Simulation summary

compound, symmetry, system, theory, remark, density of electronic states g(E) within roughly 0.4 eV on either side of the Fermi level [states/eV per atom]
Sc₅In₂Al, Fmmm, "silicon-for-aluminum substitution, 1/4 substitution", PBEsol, doubtful: it relaxed to a cell whose proportions differ from the given one's by over 8%, 1.192
Hf3Zr2S6Te4, P1, "neutral S vacancy (site 4 of 6), 30-atom cell", optB88-vdW, -, 0.393
AlB2-type VB₂, P6/mmm, "bromine-for-boron substitution, 1/16 substitution", GAM, -, 0.468
TiCo₂Al₅, I4/mmm, -, rMS-RPBEl, -, 0.431
Ta₃ReS₆Se₂, Cm, "antimony-for-selenium substitution, 1/4 substitution", r²SCAN+D3(BJ)-ATM, -, 0.293
Mo₆PtNi, P4/mmm, "rhenium-for-molybdenum substitution (next to 8 Mo and 4 Ni), 1/24 substitution", HSE06, -, 0.625
Mg₂Ni₃As, R-3m, "zinc-for-nickel substitution, 1/12 substitution", HSE06, -, 0.366
ordered Sn₀.₂₅Ge₀.₆₂₅Si₀.₁₂₅, Pm, -, LDA, -, 0.090